We ran transition-state theory on r²SCAN+rVV10 on MoCl5 adsorbed on a full inhibitor layer of ethanethiol (bound by EtSH → C2H5S* + ½ H2; 5.0 per nm²) on bare TiN(100) (1.78 nm² cell, gas at 10 Pa) (remark: not checked against measurements; its electronic state is in doubt; the adsorbed precursor is ionized, so this holds only at about one per cell; with estimated vibrations) and found that its lg θ$_{eq}$ for molecular adsorption at 400 °C, with no reactions considered is -6.2.
When tris(tert-butoxy)(hydroxy)silane adsorbed on a full inhibitor layer of (dimethylamino)trimethylsilane (bound by SiMe3(NMe2) → SiC5H14N* + ½ H2; 1.9 per nm²), less one molecule per cell, on clean Ru(0001) (10 Pa gas pressure, 1.57 nm² cell) is calculated with transition-state theory on rev-vdW-DF2//r²SCAN+rVV10 (remark: not checked against measurements; with estimated vibrations), the lg θ$_{eq}$ for molecular adsorption at 250 °C, with no reactions considered is -8.0.
We ran transition-state theory on HSE06-D3(BJ)//r²SCAN+rVV10 on 1-octanethiol adsorbed on amorphous HfO$_{2}$ surface with an OH density of 6.7 nm⁻² (10 Pa gas pressure, 2.39 nm² cell) (remark: not checked against measurements; one patch of a glass that a learned potential made) and found that its lg θ$_{eq}$ for molecular adsorption at 250 °C, with no reactions considered is -0.1.
We ran transition-state theory on rev-vdW-DF2//r²SCAN+rVV10 on dicarbonyl(cyclopentadienyl)cobalt adsorbed on a full inhibitor layer of bis(dimethylamino)dimethylsilane (bound by SiMe2(NMe2)2 + H* → SiC4H12N* + C2H7N; 2.1 per nm²) on amorphous SiO$_{2}$ surface with an OH density of 4.1 nm⁻² (10 Pa gas pressure, 1.45 nm² cell) (remark: not checked against measurements; one patch of a glass that a learned potential made; the slab has a lower form; with estimated vibrations) and found that its lg θ$_{eq}$ for molecular adsorption at 250 °C, with no reactions considered is -8.2.
We ran transition-state theory on rev-vdW-DF2//r²SCAN+rVV10 on WF6 adsorbed on a full inhibitor layer of acetylacetone (enol) (bound by Hacac → C5H7O2* + ½ H2; 2.7 per nm²) on clean W(110) (10 Pa gas pressure, 1.48 nm² cell) (remark: not checked against measurements; the adsorbed precursor is ionized, so this holds only at about one per cell; with estimated vibrations) and found that its lg θ$_{eq}$ for molecular adsorption at 400 °C, with no reactions considered is -7.6.
When tricarbonyl(trimethylenemethane)ruthenium adsorbed on a full inhibitor layer of thiophene (bound by thiophene → C4H3S* + ½ H2; 4.7 per nm²) on clean Cu(111) (10 Pa gas pressure, 1.48 nm² cell) is calculated with transition-state theory on optB88-vdW//r²SCAN+rVV10 (remark: not checked against measurements; with estimated vibrations), the lg θ$_{eq}$ for molecular adsorption at 250 °C, with no reactions considered is -8.6.